Calculated properties

[MACE-MPA-0 (machine-learned potential)] orthorhombic CoNi4Al5 (Cmmm, #65): bulk modulus B = 174 GPa
[DFT (PBEsol)] TaRuNiAl (P4mm): bulk modulus B = 211 GPa
[PET-OMat-S (machine-learned potential)] monoclinic ordered PtSi0.25Ge0.75 (Pm, #6): bulk modulus B = 149 GPa
[PET-OMat-S (machine-learned potential)] rhombohedral GdYSb2 (R-3m, #166): bulk modulus B = 55 GPa
[DFT-LDA] trigonal ordered In0.5Ga0.5Se0.5Te0.5 (P3m1, #156): bulk modulus B = 29 GPa
[rigid-ion Morse (force field)] triclinic ordered Sn0.5Ge0.25Si0.25O2 (P-1, #2): bulk modulus B = 247 GPa
[MACE-MPA-0 (machine-learned potential)] rhombohedral ordered Mg0.5Cd0.5TiO3 (R3, #146): bulk modulus B = 142 GPa
[MACE-MPA-0+D3(BJ) (machine-learned potential)] monoclinic ordered Hg0.25Zn0.75S0.5Te0.5 (Cm, #8): bulk modulus B = 49 GPa
[DFT (PBEsol)] triclinic Y5In3O12 (P1, #1): bulk modulus B = 154 GPa
[DFT (PBEsol)] hexagonal LuHf2Zr (P-6m2, #187): bulk modulus B = 91 GPa
[PET-MAD-S 1.6+D3(BJ) (machine-learned potential)] monoclinic In4Ga2Se5S (Cm, #8): bulk modulus B = 31 GPa
[DFT (PBEsol)] trigonal B6PN5 (P31m, #157): bulk modulus B = 319 GPa
[SevenNet-l3i5 (machine-learned potential)] tetragonal FeCo2Ni (P4/mmm, #123): bulk modulus B = 462 GPa
[PET-OMat-S (machine-learned potential)] orthorhombic In2GaSb3 (Imm2, #44): bulk modulus B = 38 GPa
[MACE-MPA-0 (machine-learned potential)] ZnCdAl4O8 (F-43m): bulk modulus B = 175 GPa
[EAM (force field)] trigonal Co2NiAg (P3m1, #156): bulk modulus B = 142 GPa
[MACE-MPA-0+D3(BJ) (machine-learned potential)] rhombohedral ordered LiTa0.75Nb0.25O3 (R3, #146): bulk modulus B = 124 GPa
[DFT (PBEsol)] orthorhombic ordered HgS0.5Se0.5 (Pmn2_1, #31): bulk modulus B = 55 GPa
[PET-OMat-S (machine-learned potential)] cubic ordered Sn0.125Si0.375Ge0.5 (P-43m, #215): bulk modulus B = 63 GPa
[GFN1-xTB (tight binding)] Ge7C (P-43m): bulk modulus B = 84 GPa
[GFN1-xTB (tight binding)] rhombohedral ordered In0.8Al0.2P (R3m, #160): bulk modulus B = 68 GPa
[PBE+D3(BJ)] InGaSe2 (R3m): bulk modulus B = 29 GPa
[PET-OMAD-S (machine-learned potential)] orthorhombic Ta2NbC3 (Immm, #71): bulk modulus B = 297 GPa
[PET-MAD-S 1.6 (machine-learned potential)] orthorhombic W2MoS6O3 (Cmmm, #65): bulk modulus B = 104 GPa